DFT results

Task: estimate the transition-state theory on r2SCAN+rVV10 result for the reaction MoOF4 → MoOF3* + F* at a full inhibitor layer of acetylacetone (enol) (bound by Hacac + OH* → C5H7O2* + H2O; 3.6 per nm²), less one molecule per cell, on amorphous Al2O3 with 7.2 OH per nm² (1.11 nm² cell, gas at 10 Pa) (remark: not checked against measurements; from a constrained structure, not a true saddle; one patch of a glass that a learned potential made; the slab has a lower form; the true top may be higher; with estimated vibrations).
Answer: log10 A (s⁻¹), reaction from the adsorbed state, 400 °C 13.2 and lg(k/s⁻¹) for the reaction starting from the adsorbed state, 400 °C 10.8

Q: What does transition-state theory on r2SCAN+rVV10 give for the reaction Ru(EtCp)2 → Ru(EtCp)* + EtCp* (Ru(EtCp)2 = bis(ethylcyclopentadienyl)ruthenium) at a full inhibitor layer of pyridine (bound by pyridine → C5H4N* + ½ H2; 4.7 per nm²) on clean W(110) (1.48 nm² supercell, gas pressure 10 Pa) (remark: not checked against measurements; from a constrained structure, not a true saddle; the inhibitors move aside, over an unknown barrier; with estimated vibrations)?
A: The log10 A (s⁻¹), reaction from the adsorbed state, 250 °C is 12.6 and the lg(k/s⁻¹) for the reaction starting from the adsorbed state, 250 °C is -67.1.

Q: What does transition-state theory on r2SCAN+rVV10 give for the reaction Hf(NMe2)4 → Hf(NMe2)3* + NMe2* (Hf(NMe2)4 = tetrakis(dimethylamido)hafnium) at a full inhibitor layer of 3-hexyne (bound by hexyne + H* → C6H11*; 2.8 per nm²), less one molecule per cell, on Cu2O(100) with 5.6 bridging OH per 100 Å² (model for the native oxide on copper) (1.43 nm² supercell, gas pressure 10 Pa) (remark: not checked against measurements; an unconfirmed saddle; with estimated vibrations)?
A: The log10 A (s⁻¹), reaction from the adsorbed state, 250 °C is 8.6 and the lg(k/s⁻¹) for the reaction starting from the adsorbed state, 250 °C is 0.4.

Task: estimate the transition-state theory on r2SCAN+rVV10 result for the reaction Hf(MeCp)2Me(OMe) → Hf(MeCp)2(OMe)* + Me* (Hf(MeCp)2Me(OMe) = methoxo(methyl)bis(methylcyclopentadienyl)hafnium) at a full inhibitor layer of 3-hexyne (bound by hexyne → C6H9* + ½ H2; 3.2 per nm²), less one molecule per cell, on clean Ru(0001) (1.57 nm² supercell, gas pressure 10 Pa) (remark: not checked against measurements; an unconfirmed saddle; with estimated vibrations).
Answer: log10 A (s⁻¹), reaction from the adsorbed state, 250 °C 10.4 and lg(k/s⁻¹) for the reaction starting from the adsorbed state, 250 °C -4.5

Task: estimate the transition-state theory on r2SCAN+rVV10 result for the reaction HfCp(OMe)3 → Hf(C5H5)(OMe)2* + OMe* (HfCp(OMe)3 = (cyclopentadienyl)trimethoxohafnium) on clean Cu(111) (0.88 nm² supercell, gas pressure 10 Pa) (remark: this method missed its lab check on sticking probabilities; crowded by its periodic images).
Answer: log10 A (s⁻¹), reaction from the adsorbed state, 250 °C 12.3 and lg(k/s⁻¹) for the reaction starting from the adsorbed state, 250 °C 6.7

Task: estimate the transition-state theory on r2SCAN+rVV10 result for the reaction [C4H9S]* + Hf(NMe2)4 → NMe2* + [C4H9S]Hf(NMe2)3 (Hf(NMe2)4 = tetrakis(dimethylamido)hafnium) at a full inhibitor layer of butanethiol (bound by BuSH + OH* → C4H9S* + H2O; 3.3 per nm²) on amorphous HfO2 film surface with an areal OH density of 6.7/nm² (1.19 nm² supercell, gas pressure 10 Pa) (remark: not checked against measurements; from a constrained structure, not a true saddle; one patch of a glass that a learned potential made; with estimated vibrations).
Answer: log10 A (s⁻¹), reaction from the adsorbed state, 250 °C 7.5 and lg(k/s⁻¹) for the reaction starting from the adsorbed state, 250 °C -2.3

Q: What does transition-state theory on r2SCAN+rVV10 give for the reaction [O]* + Mo(CO)6 → [O]Mo(CO)5* + CO at a full inhibitor layer of CF3COOH (bound by CF3COOH → C2OF3* + O* + ½ H2; 3.9 per nm²) on clean Mo(110) (1.54 nm² supercell, gas pressure 10 Pa) (remark: not checked against measurements; with estimated vibrations)?
A: The log10 A (s⁻¹), reaction from the adsorbed state, 250 °C is 9.0 and the lg(k/s⁻¹) for the reaction starting from the adsorbed state, 250 °C is -11.1.

Task: estimate the transition-state theory on r2SCAN+rVV10 result for the reaction N-H* + HfCl4 → N-HfCl3* + HCl at a full inhibitor layer of 1,2-ethanedithiol (bound by ethanedithiol + NH2* → C2H5S2* + NH3; 3.4 per nm²), less one molecule per cell, on NH2/NH-terminated amorphous Si3N4 (4.3 NH2/nm², 4.3 NH/nm²) (1.16 nm² supercell, gas pressure 10 Pa) (remark: not checked against measurements; a lower path may exist; an unconfirmed saddle; its edge-sharing tetrahedra may be unusually reactive; one patch of a glass that a learned potential made; the reference layer relaxed to a lower form; the slab has a lower form; with estimated vibrations).
Answer: log10 A (s⁻¹), reaction from the adsorbed state, 250 °C 11.7 and lg(k/s⁻¹) for the reaction starting from the adsorbed state, 250 °C -3.2

Q: What does transition-state theory on r2SCAN+rVV10 give for the reaction [C5H7O2]* + MoO2Cl2 → Cl* + [C5H7O2]MoO2Cl* at a full inhibitor layer of acetylacetone (enol) (bound by Hacac → C5H7O2* + H*; 0.7 per nm²) on amorphous SiO2 film surface with an areal OH density of 4.1/nm² (1.45 nm² supercell, gas pressure 10 Pa) (remark: not checked against measurements; one patch of a glass that a learned potential made; the slab has a lower form; with estimated vibrations)?
A: The log10 A (s⁻¹), reaction from the adsorbed state, 400 °C is 12.4 and the lg(k/s⁻¹) for the reaction starting from the adsorbed state, 400 °C is 1.3.

Q: What does transition-state theory on r2SCAN+rVV10 give for the reaction BuSH → SBu* + H* (by S-H scission, opening one of the surface's Si-N bonds; BuSH = butanethiol) on amorphous Si2N2O slab bearing NH2 (1.7 nm⁻²), OH (3.4 nm⁻²) and NH (3.4 nm⁻²) (1.18 nm² supercell, gas pressure 10 Pa) (remark: this method missed its lab check on sticking probabilities; its edge-sharing tetrahedra may be unusually reactive; one patch of a glass that a learned potential made; the slab has a lower form; with estimated vibrations)?
A: The log10 A (s⁻¹), reaction from the adsorbed state, 250 °C is 11.5 and the lg(k/s⁻¹) for the reaction starting from the adsorbed state, 250 °C is -3.2.

Task: estimate the transition-state theory on r2SCAN+rVV10 result for the reaction BuCHCH2 → C6H11* + H* (by C-H scission, with the H going to the surface's N; BuCHCH2 = 1-hexene) on clean TiN(100) (1.16 nm² supercell, gas pressure 10 Pa) (remark: this method missed its lab check on sticking probabilities; crowded by its periodic images; with estimated vibrations).
Answer: log10 A (s⁻¹), reaction from the adsorbed state, 250 °C 12.7 and lg(k/s⁻¹) for the reaction starting from the adsorbed state, 250 °C 3.5

Q: What does transition-state theory on r2SCAN+rVV10 give for the reaction HfCp2Me2 → Hf(C5H5)2Me* + Me* (opening one of the surface's Si-Si bonds; HfCp2Me2 = bis(cyclopentadienyl)dimethylhafnium) on dimerized Si(100)-(2×1) surface saturated with one H atom per dimer atom (1.18 nm² supercell, gas pressure 10 Pa) (remark: this method missed its lab check on sticking probabilities; a lower path may exist; with estimated vibrations)?
A: The log10 A (s⁻¹), reaction from the adsorbed state, 250 °C is 11.3 and the lg(k/s⁻¹) for the reaction starting from the adsorbed state, 250 °C is -9.3.

Q: What does transition-state theory on r2SCAN+rVV10 give for the reaction O-[C3H9Si]* + Hf(NMe2)4 → O-Hf(NMe2)3* + [C3H9Si]NMe2 (Hf(NMe2)4 = tetrakis(dimethylamido)hafnium) at a full inhibitor layer of (dimethylamino)trimethylsilane (bound by SiMe3(NMe2) + H* → SiC3H9* + C2H7N; 2.5 per nm²) on amorphous RuO2 film on Ru(0001) bearing 3.8 OH/nm² (model of the native oxide on Ru) (1.57 nm² supercell, gas pressure 10 Pa) (remark: not checked against measurements; a structure isn't fully relaxed; an upper limit; from a constrained structure, not a true saddle; one patch of a glass that a learned potential made; the true top may be higher; with estimated vibrations)?
A: The log10 A (s⁻¹), reaction from the adsorbed state, 250 °C is 10.0 and the lg(k/s⁻¹) for the reaction starting from the adsorbed state, 250 °C is -11.9.

Task: estimate the transition-state theory on r2SCAN+rVV10 result for the reaction [C5H13O2Si]* + Ru(EtCp)2 → EtCp* + [C5H13O2Si]Ru(EtCp)* (Ru(EtCp)2 = bis(ethylcyclopentadienyl)ruthenium) at a full inhibitor layer of trimethoxy(propyl)silane (bound by Si(nPr)(OMe)3 + H* → SiC5H13O2* + CH4O; 2.3 per nm²) on hydroxylated m-ZrO2(-111) surface (4.5 bridging OH/nm²) (1.33 nm² supercell, gas pressure 10 Pa) (remark: not checked against measurements; from a constrained structure, not a true saddle; with estimated vibrations).
Answer: log10 A (s⁻¹), reaction from the adsorbed state, 250 °C 12.5 and lg(k/s⁻¹) for the reaction starting from the adsorbed state, 250 °C -37.6

Task: estimate the transition-state theory on r2SCAN+rVV10 result for the reaction HfCp2Cl2 → Hf(C5H5)2Cl* + Cl* (HfCp2Cl2 = dichlorobis(cyclopentadienyl)hafnium) on bare C54 TiSi2(001) surface (1.57 nm² supercell, gas pressure 10 Pa) (remark: this method missed its lab check on sticking probabilities; the adsorbed molecule has a nearly broken bond; the slab has a lower form; with estimated vibrations).
Answer: log10 A (s⁻¹), reaction from the adsorbed state, 250 °C 12.5 and lg(k/s⁻¹) for the reaction starting from the adsorbed state, 250 °C 7.0